DFT results

amorphous Si88Ba12 oxynitride with 36% N was studied in r2SCAN with HSE06's shift (remark: a learned potential made the glass), where its calculated Tauc gap energy ET equals 5.21 eV and its refractive index (633 nm) equals 1.683.

Hf0.57Al0.23Zr0.13La0.07O1.85 glass was studied in r2SCAN (remark: a learned potential made the glass), where its εs equals 17.8.

B0.67Si0.33O1.67 glass was studied in r2SCAN with HSE06's shift (remark: a learned potential made the glass), where its calculated Tauc gap energy ET equals 8.18 eV and its refractive index (633 nm) equals 1.445.

silicon-carbon-hydrogen glass (39 at.% Si, 31 at.% C and 30 at.% H, mass density 1.987 g cm⁻³) was studied in r2SCAN with HSE06's shift (remark: a learned potential made the glass; this method failed a lab check: refractive index), where its refractive index (633 nm) equals 2.250.

Within r2SCAN+rVV10, amorphous B77N23 at 2.198 g/cm³ (remark: a learned potential made the glass) is found to have a Young modulus of 240 GPa, an average atomic coordination of 4.43, a bond length (mean) of 1.682 Å, a per-atom formation energy of -0.243 eV/atom and a pressure of -2.9 GPa.

Within r2SCAN, silicon-nitrogen-hydrogen glass (56 at.% Si, 15 at.% N and 29 at.% H, mass density 2.368 g cm⁻³) (remark: a learned potential made the glass) is found to have an εs of 12.1.

Within r2SCAN+rVV10, amorphous C86N8Si6 at 2.513 g/cm³ (remark: a learned potential made the glass) is found to have a Young modulus of 323 GPa, an average atomic coordination of 3.23, a bond length (mean) of 1.514 Å, a per-atom formation energy of 0.484 eV/atom and a pressure of -0.43 GPa.

Within r2SCAN with HSE06's shift, Nb0.54Ti0.3Si0.16O2.27 glass (remark: a learned potential made the glass) is found to have a calculated Tauc gap energy ET of 4.25 eV and a refractive index (633 nm) of 2.090.

hafnium silicon zirconium oxynitride glass (Si/(Hf+Si+Zr) = 0.4, Zr/(Hf+Si+Zr) = 0.07, N/(N+O) = 0.34) was studied in r2SCAN+rVV10 (remark: a learned potential made the glass), where its mass per unit volume equals 6.850 g/cm³, its Young modulus equals 150 GPa, its average cation coordination number equals 5.26, its bond length (mean) equals 1.994 Å and its per-atom formation energy equals -2.69 eV/atom.

Within r2SCAN, amorphous Al50Si38La12 oxynitride with 11% N (remark: a learned potential made the glass) is found to have a ΔE_form of -2.897 eV/atom.

Ge0.44Sb0.24Se0.32 glass was studied in r2SCAN+rVV10 (remark: a learned potential made the glass), where its mass per unit volume equals 5.243 g/cm³, its Young modulus equals 37.4 GPa, its average atomic coordination equals 3.19, its bond length (mean) equals 2.577 Å and its per-atom formation energy equals -0.00651 eV/atom.

hafnium aluminum oxynitride glass (Al/(Hf+Al) = 0.14, N/(N+O) = 0.15) was studied in r2SCAN+rVV10 (remark: a learned potential made the glass), where its mass per unit volume equals 9.127 g/cm³, its Young modulus equals 164 GPa, its average cation coordination number equals 6.09, its bond length (mean) equals 2.089 Å and its per-atom formation energy equals -3.34 eV/atom.

Al0.72Sr0.17Si0.11O1.47 glass was studied in r2SCAN+rVV10 (remark: a learned potential made the glass), where its mass per unit volume equals 3.252 g/cm³, its Young modulus equals 107 GPa, its average cation coordination number equals 4.75, its bond length (mean) equals 1.976 Å and its per-atom formation energy equals -3.23 eV/atom.

Within r2SCAN+rVV10, zirconium hafnium lanthanum oxynitride glass (Hf/(Zr+Hf+La) = 0.31, La/(Zr+Hf+La) = 0.27, N/(N+O) = 0.4) (remark: a learned potential made the glass) is found to have a mass per unit volume of 6.964 g/cm³, a Young modulus of 114 GPa, an average cation coordination number of 5.97, a bond length (mean) of 2.255 Å and a per-atom formation energy of -2.86 eV/atom.

Within r2SCAN with HSE06's shift, silicon boron oxynitride glass (B/(Si+B) = 0.35, N/(N+O) = 0.55) (remark: a learned potential made the glass) is found to have a calculated Tauc gap energy ET of 5.13 eV and a refractive index (633 nm) of 1.751.

Sn0.57In0.2Ga0.14Zn0.09O1.74 glass was studied in r2SCAN (remark: a learned potential made the glass), where its εs equals 15.0.

hafnium yttrium oxynitride glass (Y/(Hf+Y) = 0.08, N/(N+O) = 0.06) was studied in r2SCAN (remark: a learned potential made the glass), where its εs equals 20.3.

As0.4Te0.31Se0.29 glass was studied in r2SCAN (remark: a learned potential made the glass), where its εs equals 17.2.

In0.66Sn0.23Al0.11O1.61 glass was studied in r2SCAN+rVV10 (remark: a learned potential made the glass), where its mass per unit volume equals 6.444 g/cm³, its Young modulus equals 117 GPa, its average cation coordination number equals 5.54, its bond length (mean) equals 2.105 Å and its per-atom formation energy equals -1.93 eV/atom.

Within r2SCAN, non-crystalline Fe0.56Ti0.2B0.24 (remark: a learned potential made the glass) is found to have a mass per unit volume of 6.478 g/cm³, an average atomic coordination of 11.9, a bond length (mean) of 2.513 Å and a per-atom formation energy of -0.120 eV/atom.

Within r2SCAN+rVV10, Hf0.51Al0.27Zr0.17Si0.05O1.86 glass (remark: a learned potential made the glass) is found to have a mass per unit volume of 6.975 g/cm³, a Young modulus of 138 GPa, an average cation coordination number of 5.78, a bond length (mean) of 2.026 Å and a per-atom formation energy of -3.54 eV/atom.

Within a learned potential, Ge0.31As0.27Se0.42 glass is found to have a density (d) of 4.497 g/cm³, an atomic density of 35.68 atoms/nm³ and an average coordination number Z of 2.909.

Within r2SCAN with HSE06's shift, boron-nitrogen-hydrogen glass (49 at.% B, 21 at.% N and 30 at.% H, mass density 2.272 g cm⁻³) (remark: a learned potential made the glass; this method failed a lab check: refractive index) is found to have a refractive index (633 nm) of 2.610.

silicon-boron-carbon-hydrogen glass (18 at.% Si, 49 at.% B, 16 at.% C and 17 at.% H, mass density 2.239 g cm⁻³) was studied in r2SCAN (remark: a learned potential made the glass), where its εs equals 13.7.